DFT results

MnBa2O4 in I4/mmm by PBEsol → calculated energy gap 0.24 eV